Calculated properties

rev-vdW-DF2 predicts that subsurface interstitial N under the Si-terminated IrSi(011) surface (axes b < a < c, the most weakly bound atom of an adsorbed layer of 5.1 N atoms/nm² (4 per cell), with the others left on the surface, most stable site 2.15 to 4.3 Å deep) (remark: the layer reconstructs the surface, and other reconstructions may be lower; a whole plane shifted sideways, so it may depend on the slab's size) has a vibrational frequency of N in the fixed host (lowest of three modes) of 488 cm⁻¹, a vibrational frequency of N in the fixed host (middle of three modes) of 601 cm⁻¹ and a vibrational frequency of N in the fixed host (highest of three modes) of 722 cm⁻¹. rev-vdW-DF2 predicts that the transition state for diffusion of N into the Co/Si-terminated CoSi(100) surface (the most weakly bound atom of an adsorbed layer of 10.3 N atoms/nm² (8 per cell), with the others left on the surface, between its most stable site on the surface and that up to 2.15 Å deep) (remark: a whole plane shifted sideways, so it may depend on the slab's size; the saddle leads to a state with a displaced host atom) has a vibrational frequency of N in the fixed host (lower of two modes across the path) of 485 cm⁻¹ and a vibrational frequency of N in the fixed host (higher of two modes across the path) of 1023 cm⁻¹.